Calculated properties

formula  symmetry  system  theory  remark  result
Y$_2$ZrS$_5$  Pnma, no. 62  -  r2SCAN  -  mean energy of the longitudinal polar phonons 39 meV
Ca2ZrO4  Pbam  at 600 K  r2SCAN  -  median mean free path of heat carriers 11 nm; median group velocity of heat-carrying phonons 3.8 km/s; τ$_{median}$ of heat-conducting phonons 2.4 ps
Rb3Er(PO4)2  P-3m1  -  r2SCAN  -  position of the strongest infrared absorption band 970 cm-1; intensity of the strongest IR band 5019 km/mol; sum of infrared (IR) band intensities 9188 km/mol; largest ω$_{LO}$ among the polar modes 1165 cm-1
Sr3In(BO3)3  R-3  -  r2SCAN  without LO-TO splitting  highest-frequency Γ mode without LO–TO splitting 1316 cm-1